r²SCAN gives trigonal RbCsZn2As2 (P-3m1) a cell parameter a of 4.240 Å, a c lattice constant of 11.39 Å, a mass density of 4.672 g/cc and a mean nearest-neighbor separation of 2.883 Å. r²SCAN predicts that tetragonal HgZnTe2 (P-4m2) (-3% biaxial strain parallel to (001)) has a cell parameter a of 4.337 Å, a c lattice constant of 6.605 Å, a mass density of 6.967 g/cc, a mean nearest-neighbor separation of 2.685 Å, a d_min(Hg–first shell) of 2.814 Å and a d_max from Hg to its first coordination shell of 2.814 Å.